Calculated properties

Within r2SCAN on HSE06 geometries, the S$_\text{O}$-Zr$_\text{Si}$ complex in quartz (SiO$_2$) (P3$_2$21) (charge +1, spin 1/2, about C1 symmetry, nucleus: Zr with 5 O at 1.90 to 2.57 Å and 1 S at 2.75 Å, part of the defect, 2.75 Å from the atom with the most spin) (remark: the isotropic part lacks core polarization; in a test radical the isotropic part was over 25% off the all-electron value) is found to have an axial ⁹¹Zr hyperfine coupling b (A∥ = a + 2b) of 0.41 MHz.
Within CCSD(T)//ωB97X-D3(BJ), gaseous C6F6 (name: hexafluorobenzene) is found to have a vertical ionization energy of 10.26 eV, an adiabatic ionization energy of 9.87 eV and an adiabatic electron affinity of 0.46 eV.
Within HISS, a Re$_\text{Ti}$ center in rutile TiO$_2$ (P4$_2$/mnm) (total magnetization (μB): 1 for q = +2, 2 for q = +1, metastable minimum for q = +1) (remark: depends on the cell's size; the host also self-traps holes; such values missed their lab check) is found to have an emission width at 0 K (hole capture at charge +1) of 0.54 eV.
The Lu$_\text{Hf}$-Sc$_\text{Hf}$ complex in monoclinic HfO$_2$ (P2$_1$/c) (lowest-energy structure taken separately for each charge) was studied in hybrid DFT (HSE06) (remark: the pair may not be bound; not checked against measurements), where its relaxation volume (charge -2, Fermi level at the valence band top) equals 6.4 Å³, its relaxation volume (charge -2, Fermi level at the conduction band bottom) equals 6.3 Å³, its slope of the formation energy with tensile biaxial strain in the (001) plane (charge -2, Fermi level at the valence band top) equals -172 meV/% and its slope of the formation energy with tensile strain under uniaxial stress along [100] (charge -2, Fermi level at the valence band top) equals -114 meV/%.
interstitial H in amorphous In-Si-O with an In/Si atomic ratio of 5/1 (155-atom supercell, sample 1) was studied in HISS + transition-state theory with r2SCAN prefactors (remark: a learned potential made the glass; the activation energy is too high, to judge by measurements on In-Ga-Zn oxides), where its log10 of the defect's diffusivity in cm²/s (charge +1, at 100 °C) equals -17.8, its log10 of the defect's diffusivity in cm²/s (charge +1, at 200 °C) equals -14.2, its log10 of the defect's diffusivity in cm²/s (charge +1, at 300 °C) equals -11.9 and its log10 of the defect's diffusivity in cm²/s (charge +1, at 400 °C) equals -10.3.
the aqueous reaction with reactants NH$_2$OH and GeH$_2$(OH)(GeH$_3$) and products GeH$_2$(OH)(ONH$_2$) and GeH$_4$ (1 molar in pure water, molecules treated as undissociated, explicit solvent omitted) was studied in PBE0-D3(BJ)/SMD//B3LYP-D4 (remark: checked against only a few measurements), where its Gibbs energy of reaction at 25 °C equals 2.5 kJ/mol.
Within BEEF-vdW on rev-vdW-DF2 geometries, an ordered monolayer of the carboxylic acid C13H26O2 (R-COOH → RCOO* + ½ H2, R = dodecyl) on bare Ru(10-10) (remark: not checked against measurements; a small difference, which magnifies errors) is found to have a reaction energy per added molecule (on going from 3.49 to 4.36 per nm², negative if favourable) of -2.6 eV.
Within rev-vdW-DF2, an ordered monolayer of the carboxylic acid C13H23F3O2 (R-COOH → RCOO* + ½ H2, R = 12,12,12-trifluorododecyl) on pristine (100) face of TiN (3.2 × 10¹⁴ molecules/cm², 2 per cell) (remark: this kind of calculation missed its lab check; such changes were mostly too negative) is found to have a change in work function on coating of 0.86 eV.
the gas-phase oxidative addition Ir(Me-amd)(CO) + H2 → IrH2(Me-amd)(CO) (Me-amd: N,N'-dimethylacetamidinate) was studied in transition-state theory with Eckart tunneling on ωB97M-V//ωB97X-D3(BJ) (remark: this method missed its lab check on rates; in ωB97M-V at 300 °C it's limited by collisions, so only an upper bound; a lower saddle may exist; overstated, as the saddle lies below the reactants; may be far slower at low pressure), where its log10 of the rate constant in cm³ molecule⁻¹ s⁻¹ (100 °C, high-pressure limit) equals -8.8, its log10 of the rate constant in cm³ molecule⁻¹ s⁻¹ (200 °C, high-pressure limit) equals -8.8, its log10 of the rate constant in cm³ molecule⁻¹ s⁻¹ (300 °C, high-pressure limit) equals -8.7 and its log10 of the rate constant in cm³ molecule⁻¹ s⁻¹ (400 °C, high-pressure limit) equals -8.7.
the reaction CH2CHCHCH2* → CH2CHCHCH* + H* on Ir(100) was studied in r2SCAN+rVV10//rev-vdW-DF2 (remark: not checked against measurements), where its reaction energy (each species adsorbed separately) equals -0.40 eV.
gaseous Ge(CH2Ph)Cl3 (name: (benzyl)trichlorogermane) was studied in binary-encounter-Bethe (BEB) theory on Hartree-Fock orbitals with an ωB97M-V threshold (remark: this method missed its lab check), where its peak total electron-impact ionization cross section equals 26.0 Å².
The Ge$_\text{C}$-O$_\text{C}$ complex in cubic diamond (C) (charge +1, spin 1/2, about Cs symmetry, nucleus: C with 4 C at 1.53 to 1.54 Å, 3.7 Å from the atom with the most spin, mean of 2 alike) was studied in r2SCAN on HSE06 geometries (remark: in a test radical the isotropic part was over 25% off the all-electron value), where its isotropic ¹³C hyperfine coupling a equals 12.7 MHz and its axial ¹³C hyperfine coupling b (A∥ = a + 2b) equals 1.62 MHz.
the gas-phase dissociation TaCl3(OiPr)2⁺ → TaCl2(OiPr)2⁺ + Cl was studied in ωB97M-V//ωB97X-D3(BJ) (remark: not checked against measurements), where its dissociation energy at 0 K equals 0.54 eV.
Within r2SCAN+rVV10, the band of the In-Cl stretch of Cl bonded to In (one mode per cell) at the reacting site after the step HfCl4 → HfCl3* + Cl* on bare (110) facet of InP (supercell cross-section 1.5 nm²) (remark: noisy force constants; the product may have lower forms) is found to have a Cartesian force constant between the bond's two atoms (along the bond) of 9.3 eV/Å².
the dissociation of adsorbed CH$_2$C(CH)CH$_2$ into adsorbed CH$_2$CCH and CH$_2$ on the Al-terminated Ni$_2$Al$_3$(10$\bar{1}$1) surface was studied in rev-vdW-DF2, where its C-C distance in the transition state (breaking bond) equals 1.94 Å, its magnitude of the transition state's imaginary frequency (rigid slab) equals 367 cm-1, its net Bader charge on the adsorbate in the transition state equals -3.44 e and its zero-point correction to the forward barrier equals -0.11 eV.
Within LAK on r2SCAN geometries, an O atom (neighbours Ga at 1.86 Å (which has 4 O), Ga at 1.94 Å (4 O), Zn at 2.07 Å (5 O), In at 2.35 Å (6 O); 3.4 Å from the defect) at an O vacancy holding one H (charge -1; as H on metal; the missing O was bonded to 1 In and 2 Ga; nearest metals In at 1.8 Å, Ga at 1.8 Å, Ga at 2.4 Å, Ga at 3.2 Å and Ga at 3.3 Å) in amorphous multicomponent oxide with In, Ga and Zn cations in a mole ratio of 1:4:1 (remark: such values missed their lab check; a learned potential made the glass; metals trap two of the electrons, and in HSE06 such forms are almost never as stable as charge +1) is found to have a quadrupole coupling C_Q of ¹⁷O of 2.82 MHz and a field-gradient asymmetry η of 0.43.